Simulation summary

Task: estimate the r2SCAN shifted to the HSE06 gap result for Mg2 O8 Pa1 Pu1 in Cmmm, #65.
Answer: refractive index n (λ → ∞) 2.20, ε∞ 4.84, refractive index n (λ = 589 nm) 2.34, optical anisotropy Δn in the long-wavelength limit 0.315, optical birefringence at 589 nm 0.396 and direct-transition absorption onset at α = 1 × 10⁴ cm⁻¹ 2.44 eV

Task: estimate the r2SCAN+rVV10 shifted to the HSE06 gap result for C10H10Cd2N4O10 in P2_1/c, #14.
Answer: refractive index n (λ → ∞) 1.73, ε∞ 2.98, refractive index n (λ = 589 nm) 1.76, optical anisotropy Δn in the long-wavelength limit 0.245, optical birefringence at 589 nm 0.271 and Abbe number 33

Task: estimate the r2SCAN+rVV10 shifted to the HSE06 gap result for tetragonal AgInSe2.
Answer: refractive index n (λ → ∞) 2.76, ε∞ 7.61, refractive index n (λ = 589 nm) 2.89, optical anisotropy Δn in the long-wavelength limit 0.005, optical birefringence at 589 nm 0.112 and direct-transition absorption onset at α = 1 × 10⁴ cm⁻¹ 1.03 eV
Experimentally, it has a refractive index of 2.62 (chalcopyrite, at 10600 nm), an electronic permittivity of 7.2 (chalcopyrite) and a size of the birefringence of 0.003 (ne > no).

Q: What does r2SCAN shifted to the HSE06 gap give for Ag2 Ba5 F12 in C2/m, #12?
A: The refractive index n (λ → ∞) is 1.53, the ε∞ is 2.34, the refractive index n (λ = 589 nm) is 1.54, the optical anisotropy Δn in the long-wavelength limit is 0.002, the optical birefringence at 589 nm is 0.003 and the Abbe number is 67.

Task: estimate the r2SCAN shifted to the HSE06 gap result for B3 La1 O10 Sr4 in Cm, #8.
Answer: refractive index n (λ → ∞) 1.71, ε∞ 2.91, refractive index n (λ = 589 nm) 1.73, optical anisotropy Δn in the long-wavelength limit 0.021, optical birefringence at 589 nm 0.022 and Abbe number 55

Task: estimate the r2SCAN shifted to the HSE06 gap result for B-type Tb2Si2O7.
Answer: refractive index n (λ → ∞) 1.78, ε∞ 3.16, refractive index n (λ = 589 nm) 1.79, optical anisotropy Δn in the long-wavelength limit 0.029, optical birefringence at 589 nm 0.030 and Abbe number 64

Task: estimate the r2SCAN shifted to the HSE06 gap result for Hg1 K2 O4 Sn1 in C2, #5.
Answer: refractive index n (λ → ∞) 1.88, ε∞ 3.52, refractive index n (λ = 589 nm) 1.94, optical anisotropy Δn in the long-wavelength limit 0.152, optical birefringence at 589 nm 0.153 and Abbe number 18

Q: What does r2SCAN+rVV10 shifted to the HSE06 gap give for LiLaCl4 in I41/a?
A: The refractive index n (λ → ∞) is 1.77, the ε∞ is 3.13, the refractive index n (λ = 589 nm) is 1.79, the optical anisotropy Δn in the long-wavelength limit is 0.020, the optical birefringence at 589 nm is 0.022 and the Abbe number is 46.

Q: What does r2SCAN+rVV10 shifted to the HSE06 gap give for As6 Cs3 Pa2 U1 in C2/m, #12?
A: The refractive index n (λ → ∞) is 3.10, the ε∞ is 9.63, the refractive index n (λ = 589 nm) is 3.74, the optical anisotropy Δn in the long-wavelength limit is 0.640, the optical birefringence at 589 nm is 0.771 and the direct-transition absorption onset at α = 1 × 10⁴ cm⁻¹ is 1.50 eV.

Q: What does r2SCAN shifted to the HSE06 gap give for double perovskite Ca2MgIrO6?
A: The refractive index n (λ → ∞) is 2.47, the ε∞ is 6.08, the refractive index n (λ = 589 nm) is 3.21, the optical anisotropy Δn in the long-wavelength limit is 0.106, the optical birefringence at 589 nm is 0.499 and the direct-transition absorption onset at α = 1 × 10⁴ cm⁻¹ is 2.04 eV.

Task: estimate the r2SCAN shifted to the HSE06 gap result for NaInSiF6 in P312.
Answer: refractive index n (λ → ∞) 1.51, ε∞ 2.27, refractive index n (λ = 589 nm) 1.53, optical anisotropy Δn in the long-wavelength limit 0.012, optical birefringence at 589 nm 0.017 and Abbe number 28

Task: estimate the r2SCAN shifted to the HSE06 gap result for CdZn2(BO3)2 in P1.
Answer: refractive index n (λ → ∞) 1.75, ε∞ 3.07, refractive index n (λ = 589 nm) 1.77, optical anisotropy Δn in the long-wavelength limit 0.095, optical birefringence at 589 nm 0.101 and Abbe number 50